First-principles data

Within LDA, the (11-20) surface of Zn2AgSc4Mg (space group R-3m, No. 166) (11.9 Å film) is found to have a work function of 3.2 eV.